First-principles data

Calculations on ABC-type thermal ALD of Ru on Ru(10-15) with CpRu(CO)2Et (A), O2 (B) and H2 (C) (doses: 10 Pa for 2 s then 100 Pa for 10 s then 100 Pa for 10 s, with 5 s purges) with a mean-field microkinetic model on RPBE//rev-vdW-DF2 (worse than guessing on published processes) (remark: this model missed its lab check; every site acts as a step edge in the model; the precursor already loosens a ligand as it lands; the model has no sink for the precursor's carbon, so any that stays limits growth; no sign that the precursor is stable) yield an upper edge of the ALD window within the scanned range of 50 to 400 °C of 225 °C.
Calculations on thermal ALD growth of Ir on Ir(111) from alternating pulses of [Ir(Me-amd)(CO)2] and NH3 (doses: 10 Pa for 2 s then 100 Pa for 10 s, with 5 s purges, Me-amd: N,N'-dimethylacetamidinate) with a mean-field microkinetic model on rev-vdW-DF2 (worse than guessing on published processes) (remark: this model missed its lab check; the model has no sink for the precursor's carbon, so any that stays limits growth; no sign that the precursor is stable; rests on which adsorbates are assumed to crowd each other; the precursor may go on decomposing, so the real window may end far lower; the film may be impure; near this end, growth that counts as self-limited may still rise with the dose) yield an upper edge of the ALD window within the scanned range of 50 to 400 °C of 300 °C.
Calculations on thermally driven ALD of rhodium on rhodium (111) with Rh(C5H7O2)3, O3 and H2 dosed in that order (doses: 10 Pa for 2 s then 100 Pa for 10 s then 100 Pa for 10 s, with 5 s purges, acac: acetylacetonate) with a mean-field microkinetic model on optB88-vdW//rev-vdW-DF2 (worse than guessing on published processes) (remark: this model missed its lab check; the model has no sink for the precursor's carbon, so any that stays limits growth; no sign that the precursor is stable) yield an upper edge of the ALD window within the scanned range of 50 to 400 °C of 400 °C.
Calculations on thermal ALD of Mo on Mo(321) using MoCl5 and Si2H6 (doses: 10 Pa for 2 s then 100 Pa for 10 s, with 5 s purges) with a mean-field microkinetic model on optB88-vdW//rev-vdW-DF2 (worse than guessing on published processes) (remark: this model missed its lab check; every site acts as a step edge in the model; some by-products' volatility is assumed) yield an upper edge of the ALD window within the scanned range of 50 to 400 °C of 400 °C.
Calculations on thermal ALD of PtSi on Si-terminated PtSi(011) (axes b < a < c) from PtCl2(CO)2, then Si2H6 (doses: 10 Pa for 2 s then 100 Pa for 10 s, with 5 s purges) with a mean-field microkinetic model on optB88-vdW//rev-vdW-DF2 (worse than guessing on published processes) (remark: this model missed its lab check; growth from the precursor alone may be false; the model has no sink for the precursor's carbon, so any that stays limits growth; no sign that the precursor is stable; some by-products' volatility is assumed; saturation is unsure, as dense layers rebuild the surface; a dose's limit may be the assumed depth at some temperatures) yield an upper edge of the ALD window within the scanned range of 50 to 400 °C of 400 °C.